Simulation summary

formula & symmetry & case & theory & remark & result \\
\hline
In3GaSe4 & Cm, #8 & uniaxially strained by +3.6% along [010] & PBE+D3(BJ) & without LO-TO splitting & highest optical phonon frequency at Γ 247 cm^-1 \\
MnFe2 & C2/m, #12 & - & MEAM (force field) & - & volume per atom 12.0 Å^3/atom \\